First-principles data

SbReVO6 in P21, monoclinic by PBE+U → unit cell dimension a 5.565 Å, b-axis lattice constant 5.137 Å, length of lattice vector c 8.573 Å, conventional unit cell angle β 90.80 degrees
Sr2HfTiO6 in P4/m, tetragonal by SevenNet-0 (machine-learned potential) → elastic modulus C44 94.16 GPa, Poisson's ratio from the Hill-averaged bulk and shear moduli 0.251, speed of sound (longitudinal, polycrystalline) 6.801 km s⁻¹, transverse sound velocity v_t of the polycrystalline aggregate 3.921 km s⁻¹, Debye temperature from elastic constants 549.3 K
HfZrGeSiO8 in I-4, tetragonal, biaxially strained by +0.8% in the (001) plane by DFT (PBE) → unit cell dimension a 4.875 Å, length of lattice vector c 10.56 Å, mass density 6.596 g/cm3, average nearest-neighbour interatomic distance 1.807 Å, shortest O–X distance (X in the first shell) 1.678 Å, maximum distance from O to its first-shell neighbors 1.793 Å
ScInAlN3 in P3m1, trigonal by MACE-MPA-0 (machine-learned potential) → compression modulus 205 GPa